Simulation summary

HSE06 on r2SCAN geometries predicts that an O atom (bonded to 3 In; 3.17 Å from the defect) at an O vacancy holding one H (charge +1; as H on metal; the missing O was bonded to 2 In and 1 Ga; nearest metals Ga at 1.8 Å, In at 2.2 Å, In at 3.0 Å, Ga at 3.7 Å and Ga at 3.7 Å) in amorphous InGaZnO4 (remark: such values missed their lab check; a learned potential made the glass; the sign means little, as η is near 1) has a quadrupole coupling C_Q of ¹⁷O of 4.37 MHz.
HSE06 on r2SCAN geometries predicts that an O atom (bonded to 2 Ga and 1 Zn at 1.84 to 2.03 Å) in amorphous 1:3:2 indium-gallium-zinc oxide (quenched structure 5, no defects) (remark: such values missed their lab check; a learned potential made the glass) has a quadrupole coupling C_Q of ¹⁷O of 3.86 MHz.
r2SCAN with semicore states gives an O atom (bonded to 1 In, 2 Ga and 1 Zn at 1.87 to 2.42 Å) in amorphous 1:3:6 indium-gallium-zinc oxide (quenched structure 4, no defects) (remark: such values missed their lab check; a learned potential made the glass) a quadrupole coupling C_Q of ¹⁷O of 2.47 MHz.